DFT results

[LDA] NaAgGaAlO4 [I-4]: effective mass of electrons = 0.33 m_e
[PBEsol] Pb8S4Te3Se, sheet: effective mass of electrons = 0.19 m_e
[r2SCAN] Sr2HfS4 [Pbam]: effective mass of electrons = 0.59 m_e
[r2SCAN] Li2YO6I [R-3]: effective mass of electrons = 0.99 m_e